{"compound": "rhombohedral Co3 Ge1 Ru1 Si3", "space_group": "R3, #146", "method": "MACE-MPA-0 (machine-learned potential)", "volume per atom [Å^3/atom]": 11.8}
{"compound": "tetragonal Hg2 Po1 Te1", "space_group": "P4/mmm, #123", "system": "+1% uniaxial strain along [110]", "method": "HSE12", "volume per atom [Å^3/atom]": 29.2}
{"compound": "TaNi5", "space_group": "P4/mmm", "method": "PBEsol", "D_calc [g cm⁻³]": 11.22, "⟨dNN⟩ [Å]": 2.450, "lattice parameter a [Å]": 3.052, "cell parameter along the c axis [Å]": 7.534, "Ni-site bond length averaged over the 12 nearest neighbours [Å]": 2.586}
{"compound": "triclinic C4H5BrClN3", "space_group": "P-1, #2", "system": "at 1.5 GPa", "method": "HSE06+D3(BJ)", "computed VBM–CBM gap [eV]": 3.30}
{"compound": "HgCdSTe", "space_group": "R3m", "method": "vdW-DF2", "softest optical mode frequency at q = 0 (negative if unstable) [cm⁻¹]": 17.42}
{"compound": "orthorhombic Lu2 Nb1 O7 Y1", "space_group": "Cmcm, #63", "method": "PBEsol", "computed VBM–CBM gap [eV]": 2.71}
{"compound": "monoclinic Al2 N4 Sn1 Zn1", "space_group": "Pm, #6", "system": "on the lattice of Sc2ZnSnN4", "method": "mBEEF", "CBM effective mass [m0]": 0.14}
{"compound": "C10H3Br2Cl2IN2", "space_group": "P1", "system": "at 2 GPa", "method": "HSE06+D3", "CBM effective mass [m0]": 2.87}
{"compound": "hexagonal Ca1 P1 Pd1", "space_group": "P63/mmc, #194", "system": "+2% biaxial strain in the (10-10) plane", "method": "SCAN", "electronic DOS in a window of about ±0.2 eV centered on the Fermi energy [states/eV per atom]": 0.546}
{"compound": "Au3Cu", "space_group": "P21/m", "method": "HSE12s", "electronic DOS in a window of about ±0.4 eV centered on the Fermi energy [states/eV per atom]": 0.227}
{"compound": "Nb3Al2Mo4", "space_group": "P-3m1", "method": "PBEsol", "electronic DOS in a window of about ±0.2 eV centered on the Fermi energy [states/eV per atom]": 0.657, "Voigt–Reuss–Hill shear modulus [GPa]": 71.51, "modulus of elasticity (Hill average) [GPa]": 191.2, "C11 [GPa]": 299.0, "C12 [GPa]": 163.4, "C13 [GPa]": 124.2}
{"compound": "In2B2P3As", "space_group": "P3m1", "method": "rev-vdW-DF2", "electronic DOS in a window of about ±0.2 eV centered on the Fermi energy [states/eV per atom]": 0.338}
{"compound": "tetragonal Al7 Li1 Sr2", "space_group": "P-4m2, #115", "method": "OFR2", "computed VBM–CBM gap [eV]": 0.00}
{"compound": "cubic As4 Ge1 S8", "space_group": "F-43m, #216", "system": "at 3 GPa", "method": "PBE0", "energy at which optical absorption first reaches 10 per micrometre [eV]": 2.971, "reflectivity at 589 nm [%]": 30.49, "n at 589 nm": 3.466, "optical constant k at λ = 589 nm": 0.000, "n at 193 nm": 1.897, "optical constant k at λ = 193 nm": 2.347}
{"compound": "rhombohedral Cd5 Hg2 Te7", "space_group": "R3m, #160", "system": "+3% biaxial strain in the (0001) plane", "method": "Stillinger-Weber (force field)", "strain energy [meV atom⁻¹]": 14.15, "avg. in-plane stress (+ = tension) [GPa]": 2.164}
{"compound": "rhombohedral Bi1 C3 Lu1 N6", "space_group": "R3, #146", "method": "HSE06", "lattice parameter a [Å]": 6.476, "cell parameter along the c axis [Å]": 14.94, "D_calc [g cm⁻³]": 4.626, "⟨dNN⟩ [Å]": 1.410, "shortest N nearest-neighbour distance [Å]": 1.204, "maximum first-shell bond length around nitrogen [Å]": 1.240}
{"compound": "CaCu2O2", "space_group": "I41/amd", "method": "PBEsol", "heat of formation [eV atom⁻¹]": -1.45}
{"compound": "tetragonal Fe2 Np1 Si2", "space_group": "I4/mmm, #139", "method": "MACE-MPA-0 (machine-learned potential)", "softest optical mode frequency at q = 0 (negative if unstable) [cm⁻¹]": 65.86}
{"compound": "monoclinic ordered Hf0.5Ti0.5TaO4", "space_group": "P2/m, #10", "method": "PBEsol", "electronic DOS in a window of about ±0.4 eV centered on the Fermi energy [states/eV per atom]": 0.403, "spin polarisation in the vicinity of the Fermi level [%]": 36.18, "maximum local spin moment [μB]": 0.713}
{"compound": "monoclinic Al2 Cl2 S1 Se1", "space_group": "Pm, #6", "system": "-1.2% uniaxial strain along [010]", "method": "rev-vdW-DF2", "hole effective mass mh* harmonically averaged over directions [m0]": 0.744, "median photon energy hν for optical transitions [eV]": 7.126}
{"compound": "hexagonal B2 Pt3 Yb1", "space_group": "P6/mmm, #191", "method": "PET-OMat-S (machine-learned potential)", "softest optical mode frequency at q = 0 (negative if unstable) [cm⁻¹]": -75.80}
{"compound": "monoclinic Co1 Ir1 Pd1 Y4", "space_group": "P2/m, #10", "method": "r2SCAN", "K0 [GPa]": 89}
{"compound": "orthorhombic Cl2 Cr2 O1 Te1", "space_group": "Pmmn, #59", "system": "at 1 GPa", "method": "MS-B86bl", "net magnetic moment μ [Bohr magnetons per atom]": 1.08}
{"compound": "NaC", "space_group": "Immm", "method": "r2SCAN", "computed direct gap Eg,dir [eV]": 3.803}